DFT results

- rutile cell of 8 TiO2 formula units with substitution of 1 Dy for Ti and 1 F for O, lowest-energy configuration in the search, zero-stress geometry, symmetry Cm, a ≤ b along the parent rutile axes: r²SCAN+rVV10 (remark: this method missed its lab check; undoped rutile TiO2 comes out much too soft) soft-mode wavenumber along a 177 cm-1, ω_soft (E ∥ b) 177 cm-1, c-axis soft-mode frequency 115 cm-1, fraction of the a-axis ionic permittivity due to the soft mode 0.59, relative weight of the soft mode in the phonon part of the permittivity (E ∥ b) 0.59, Δε_soft/ε_ion along c 0.23
- perovskite (SrTiO3)_8 containing 1 substitutional Ce at Ti positions, stress-free, space group R3, pseudocubic axes a ≤ b ≤ c: GGA-PBEsol (remark: the same calculation in r2SCAN+rVV10 missed its lab check; the cell is polar, so this may be a frozen ferroelectric's response; omits the quantum motion that keeps real SrTiO3 non-polar) soft-mode wavenumber along a 161 cm-1, ω_soft (E ∥ b) 161 cm-1, c-axis soft-mode frequency 161 cm-1, fraction of the a-axis ionic permittivity due to the soft mode 0.14, relative weight of the soft mode in the phonon part of the permittivity (E ∥ b) 0.14, Δε_soft/ε_ion along c 0.14
- rutile cell of 8 TiO2 formula units with substitution of 1 Ta for Ti and 1 N for O, lowest-energy configuration in the search, zero-stress geometry, symmetry Cm, a ≤ b along the parent rutile axes: r²SCAN+rVV10 (remark: this method missed its lab check; the cell is polar, so this may be a frozen ferroelectric's response; undoped rutile TiO2 comes out much too soft) soft-mode wavenumber along a 80 cm-1, ω_soft (E ∥ b) 80 cm-1, c-axis soft-mode frequency 94 cm-1, fraction of the a-axis ionic permittivity due to the soft mode 0.18, relative weight of the soft mode in the phonon part of the permittivity (E ∥ b) 0.18, Δε_soft/ε_ion along c 0.37
- rutile-type TiO2 with 2 substitutional Al on the Ti sublattice and 1 vacancy on the O sublattice per 16-formula-unit cell, lowest arrangement found, (101) film at 0% biaxial strain, space group Fmm2, the ideal rutile cell's axes: DFT-LDA (remark: the same calculation in r2SCAN+rVV10 missed its lab check; functionals give different space groups; for one orientation of the dopants; the cell is polar, so this may be a frozen ferroelectric's response; r2SCAN+rVV10 missed a lab check of how strain shifts anatase's soft mode; undoped rutile TiO2 comes out much too soft) soft-mode wavenumber along a 84 cm-1, ω_soft (E ∥ b) 84 cm-1, c-axis soft-mode frequency 56 cm-1, fraction of the a-axis ionic permittivity due to the soft mode 0.38, relative weight of the soft mode in the phonon part of the permittivity (E ∥ b) 0.38, Δε_soft/ε_ion along c 0.70